hybrid DFT (HSE06) gives Ag on Zn's site next to N on O's site in wurtzite ZnO (space group P63mc) (charge +2, spin 1, about Cs symmetry, nucleus: N with 1 O at 1.26 Å, 1 Zn at 2.05 Å and 1 Ag at 2.13 Å, part of the defect and with the most spin) a local p-channel spin population (PAW-sphere projection) of 0.783 electrons.
hybrid DFT (HSE06) predicts that a molybdenum interstitial defect in wurtzite GaN (charge +3, spin 3/2, about Cs symmetry, nucleus: N with 3 Ga at 1.95 to 1.98 Å and 1 Mo at 2.04 Å, 2.04 Å from the atom with the most spin) has a local p-channel spin population (PAW-sphere projection) of 0.103 electrons.
hybrid DFT (HSE06) gives carbon replacing oxygen paired with zirconium replacing silicon in α-quartz SiO2 (space group No. 154) (charge +1, spin 1/2, about C1 symmetry, nucleus: O with 1 C at 1.35 Å and 1 Si at 1.65 Å, 1.35 Å from the atom with the most spin) (remark: a lower, rearranged state exists) a local p-channel spin population (PAW-sphere projection) of 0.098 electrons.
hybrid DFT (HSE06) predicts that Sn on Hf's site next to Ta on Hf's site in monoclinic HfO2 (space group P21/c) (charge 0, spin 1/2, about C1 symmetry, nucleus: O with 3 Hf at 2.10 to 2.21 Å and 1 Sn at 2.36 Å, 2.36 Å from the atom with the most spin) (remark: this charge is never the stable one) has a local p-channel spin population (PAW-sphere projection) of 0.034 electrons.